Computed values

Task: estimate the evGW0@PBEsol result for NaIn₂GaCl₄ (space group #10).
Answer: calculated smallest direct gap 2.407 eV

Q: What does r2SCAN give for Cd2MgS2Te (space group Imm2)?
A: The calculated smallest direct gap is 1.411 eV.

Task: estimate the HSE06 result for Mg₆SiO₈ (space group #225).
Answer: calculated smallest direct gap 6.854 eV

Q: What does TASK give for ZnTe (external pressure of 2 GPa)?
A: The calculated smallest direct gap is 2.788 eV.
Experiment gives ZnTe (F-43m) at ambient pressure a band gap of 2.26 eV (bulk).

Task: estimate the DD-r²SCANH+SOC result for hexagonal delafossite YCuO₂ (shear strain of +3.6% between the [112̄0] and [11̄00] directions).
Answer: calculated smallest direct gap 4.642 eV

Q: What does HSE06 give for HfSeH₂ (space group #160)?
A: The calculated smallest direct gap is 1.322 eV.

Q: What does r²SCAN+SOC give for ordered MgS₀.₂₅Te₀.₇₅ (space group #160)?
A: The calculated smallest direct gap is 2.163 eV.

Q: What does HISS give for Mg2Cd3S5 (space group Imm2) (+1% biaxial strain in the (100) plane)?
A: The calculated smallest direct gap is 3.139 eV.

Task: estimate the PBEsol result for InSc₂N₃ (space group #119) (with the lattice vectors of InGa₂N₃).
Answer: calculated smallest direct gap 2.237 eV

Q: What does HSE06 give for VNO (space group #14) (with the lattice vectors of NbNO)?
A: The calculated smallest direct gap is 1.613 eV.

Q: What does HSE06 give for Sr₂NF (space group #166) (with the lattice vectors of Ba₂NF)?
A: The calculated smallest direct gap is 2.067 eV.

Task: estimate the PBEsol result for Ga₂Al₂PAs₃ (space group #156).
Answer: calculated smallest direct gap 1.089 eV